Computed values

Formula & Symmetry & System & Method & Remark & Result \\
\hline
rutile SnO$_2$ & No. 136 & Co dopant on a Sn site, M$_{tot}$ = 1 μ_B at q = 0, M$_{tot}$ = 2 μ_B at q = -1, metastable state at q = -1 & HISS & a lower electronic state was found; such barriers missed their lab check, and real ones can be far lower & electron capture barrier from Marcus theory (initial charge state 0) 0.49 eV; height of the crossing point above the initial-state minimum in the configuration coordinate diagram, hole capture at q = -1 0.24 eV; Marcus activation energy for hole capture by the defect in charge state -1 0.13 eV \\
rhombohedral BaTiO$_3$ & - & Ru dopant on a Ti site, each chemical potential set to the energy per atom of the pure element & r²SCAN with HSE06 band edges & not checked against measurements & formation energy (E$_F$ = E$_g$/2) 6.64 eV; equilibrium charge state for a mid-gap Fermi level 1 e \\
p(2×2)-reconstructed Ge(100) slab (initially adsorbate-free, tilted dimers) with Cl added at a surface density of 3.1 nm⁻² & - & recoil ejection of GeCl from the surface, GeCl group with 3 Ge–Ge bonds to the solid and its Ge at 2.03 Å below the outermost atom, launched as a whole with 6.1 eV along the outward normal, 1.28 nm² surface cell, T = 0 K, single trajectory & r²SCAN molecular dynamics & - & net potential-energy increase ΔE$_p$ after 16.24 fs 0.74 eV; net potential-energy increase ΔE$_p$ after 33.82 fs 2.15 eV; net potential-energy increase ΔE$_p$ after 57.56 fs 3.14 eV; net potential-energy increase ΔE$_p$ after 82.61 fs 3.55 eV; net potential-energy increase ΔE$_p$ after 109.41 fs 3.90 eV; net potential-energy increase ΔE$_p$ after 145.13 fs 4.30 eV \\
Si dangling bond back-bonded to three O atoms near the SiO$_2$/Si(001) interface & - & 3.1 Å into the amorphous SiO2 from interface 1, total charge 0, reaction: Si-F + H2O → Si-OH + HF & RPBE & one path at one site in one model; not checked against measurements & IS energy vs. isolated neutral passivated site + H$_2$O(g) 0.22 eV; energy of the transition state with respect to a lone neutral passivated site and a free H$_2$O molecule 1.80 eV; product-state energy referenced to the isolated neutral passivated defect and gaseous H$_2$O 0.60 eV \\
V_O defect in amorphous In-Sn oxide, In/Sn = 1/1 & - & average over sites & HISS & a learned potential made the glass; not checked against measurements & lowest vacancy hopping barrier for a single hop in the +2 charge state 0.74 eV \\
Cu & No. 225 & Y diffusing by the vacancy mechanism, on the Cu sublattice, in a pair with one Cu vacancy & PBEsol on r²SCAN geometries & not checked against measurements & barrier to long-range 3D migration 0.88 eV; vacancy–solute binding energy, positive for attraction 0.73 eV \\
HfZrO$_4$ & No. 7 & Sr–C defect pair (Sr$_{Hf}$–C$_{O}$), alloy with ordered site occupancies, energetically preferred defect structure taken separately for each charge & DD-r²SCAN & its two charges lie on unlike sites or axes; not checked against measurements & E(−1/−2) - E$_{VBM}$ 3.98 eV; rate of change with pressure of E$_T$ − E$_V$ for the (-1/-2) level 9 meV/GPa; rate of change with pressure of E$_C$ − E$_T$ for the (-1/-2) level 4 meV/GPa \\
F-terminated m-HfO$_2$(-111) (18.3 F nm⁻²) & - & N atom (bonded to 2 C and Si, and to Hf of the surface; one of 2 alike) of intact adsorbed SiH(NMe2)3, θ = 0.76 nm⁻² & HSE06 ΔSCF on r²SCAN+rVV10 geometries & its lab check passed, but had no case like this; the surface is metastable, as it has a lower form; a bond of the surface opens & N 1s core ionization energy (relative to the vacuum level of the surface with no adsorbate, calibrated using one experimental peak) 406.75 eV \\
the reaction CH2C* → CHC* + H* on Al-terminated Al3Ti(110) precovered with 10.7 C per nm² & - & 1.4 nm² cell & rev-vdW-DF2 & this method missed its lab check on clean surfaces' barriers; the surface itself rearranges; the layer rearranges into a lower form than its reference; the layer has a lower arrangement that the search missed; counts from the reactant's rearranged layer; may include a further rebuilding of the surface & activation energy (E$_a$) relative to the adsorbed reactant state 0.62 eV \\
H-capped Si(110) with H bonded 1:1 to the top-layer Si atoms & - & C atom (in C5H3F6O2; bonded to 3 F and C; one of 2 alike) of reacted hexafluoroacetylacetone (enol) (turned into C5H3F6O2 (with H from the slab, on Si)), θ = 0.80 nm⁻² & r²SCAN ΔSCF on r²SCAN+rVV10 geometries & its lab check passed, but had no case like this; other products may be lower & C 1s core ionization energy (relative to the vacuum level of the surface with no adsorbate, calibrated using one experimental peak) 296.97 eV \\
gaseous ZnEt2(OMe2) & - & name: (dimethyl ether)diethylzinc & G0W0@ωB97X-D3(BJ)//ωB97X-D3(BJ) & not checked against measurements & BE of occupied level 14 (levels counted from the highest, degeneracies grouped) 15.6 eV; BE of occupied level 15 (levels counted from the highest, degeneracies grouped) 15.6 eV; BE of occupied level 16 (levels counted from the highest, degeneracies grouped) 16.9 eV; BE of occupied level 17 (levels counted from the highest, degeneracies grouped) 17.0 eV; BE of occupied level 18 (levels counted from the highest, degeneracies grouped) 19.3 eV; BE of occupied level 19 (levels counted from the highest, degeneracies grouped) 19.5 eV \\
bare β-Ga2O3(010) & - & F atom (bonded to Ga of the surface) of reacted WF6 (split into F5W (on Ga and O) and F (on Ga)), coverage 0.73 per nm² & PBEsol ΔSCF on r²SCAN+rVV10 geometries & its lab check passed, but had no case like this; the surface is metastable, as it has a lower form; other products may be lower & F 1s core ionization energy (relative to the vacuum level of the surface with no adsorbate, calibrated using one experimental peak) 689.20 eV \\
aqueous [Ni(NH3)2(H2O)4]³⁺ & - & octahedral, doublet & B3LYP-D4/C-PCM with no outer waters & - & highest ν$_{harm}$ 3798 cm-1 \\
A-type La$_2$O$_3$ & - & vacancy–Y defect pair (v$_{La}$–Y$_{La}$), charge -3, atom: O with 1 Y at 2.19 Å and 2 La at 2.28 Å, 2.2 Å from the defect & r2SCAN meta-GGA & - & ground-state Bader charge of O -1.35 e; change in O Bader charge relative to the perfect crystal 0.01 e \\
pristine (0001) facet of β-phase Si$_3$N$_4$ & - & surface N atom (bonded to 2 Si, and to C and Mo of the adsorbate; 0.3 Å below the adsorbate-free surface's top heavy atom) beside reacted Mo(CO)6 (split into C5MoO5 (on N and Si) and CO (on N and Si)), θ = 0.67 nm⁻² & r²SCAN on r²SCAN+rVV10 geometries & the surface is metastable, as it has a lower form; other products may be lower & Bader charge on N in the ground state -1.84 e; Q$_{Bader}$ of N (final state, incl. core-hole charge) -1.53 e \\
amorphous In-Ga-Zn oxide (In:Ga:Zn = 2:3:1) & - & O atom (neighbours Ga at 1.83 Å (which has 4 O), Ga at 1.86 Å (4 O), Ga at 1.92 Å (5 O)), defect-free, quenched sample 8 & r²SCAN ΔSCF & not checked against measurements; a learned potential made the glass & O 1s core-level binding energy shift relative to the O average in the defect-free film 0.43 eV \\